With r2SCAN, we obtain for LiVO₂(TeO₃) (P2₁2₁2₁, no. 19) a mean onsite force constant of the lithium atoms of 49 N/m, a mean onsite force constant of the vanadium atoms of 673 N/m, a mean onsite force constant of the tellurium atoms of 423 N/m and a mean onsite force constant of the oxygen atoms of 238 N/m.